Computed values

When Pd_i diffusion in α-Al2O3 (R-3c) (path: the lowest for long-range travel, charge +2) is calculated with GGA-PBEsol (remark: a change of spin could lower the barrier; the supercell may bias an open shell's anisotropy; not checked against measurements), the biaxial strain sensitivity of the activation energy for migration, (001) plane, tension positive is -31 meV/%, the lower limit over orientations of the slope of hopping barrier versus tensile strain, uniaxial loading along [100] is -90 meV/% and the max. dE_m/dε over orientations (uniaxial stress ∥ [100], tensile ε > 0) is 57 meV/%.